Calculated properties

We ran LDA on Ba2In2O5 (Pmm2, no. 25) (remark: doubtful: it includes the strain energy of another functional's geometry) and found that its E − E(Ima2) is 56.47 meV/atom.
We ran r2SCAN on stishovite (SiO2) (remark: doubtful: it includes the strain energy of another functional's geometry) and found that its E − E(Ima2) is 122.5 meV/atom.